Calculated properties

Compound	Space group	Case	Method	Remark	Result	experiment
cubic aluminum phosphide (AlP)	F$\bar{4}$3m, cubic	-	GGA-PBEsol	-	lattice constant a 5.472 Å	a = 5.46 Å (300 K)
polar orthorhombic Hf$_{0.5}$Zr$_{0.5}$O$_2$ (space group Pca2_1) with 3.12% of the cations replaced by Y and 1.56% of the anions replaced by F	-	stress-free, one quasi-random Zr16Hf15YO63F cell	r²SCAN	not checked against measurements	lattice constant a 5.275 Å; lattice constant b 5.061 Å; lattice constant c 5.092 Å	-